- Ca2P2O7 in C2/c: r2SCAN+rVV10 bulk modulus K 86 GPa